Formula, Symmetry, Method, Result
HfNbZnC, P-3m1, SevenNet-l3i5 (machine-learned potential), bulk modulus B0 153 GPa
Tl2AsBi, I-42d, PET-OMAD-S (machine-learned potential), isotropic shear modulus μ (Hill approximation) 12.19 GPa; Young's modulus (Voigt–Reuss–Hill average) 32.99 GPa; elastic stiffness coefficient c11 47.02 GPa; elastic stiffness coefficient c12 34.50 GPa; elastic stiffness coefficient c13 32.10 GPa; elastic stiffness coefficient c33 46.48 GPa